First-principles data

compound, space group, functional, result
MnFe3Co4, "Im-3m, no. 229", r2SCAN, local magnetic moment on Mn 3.30 Bohr magnetons; local magnetic moment on Fe 3.05 Bohr magnetons; local magnetic moment on Co 1.84 Bohr magnetons
C26H34N8NiO6S2, "P-1, no. 2", r2SCAN+rVV10, local magnetic moment on Ni 1.63 Bohr magnetons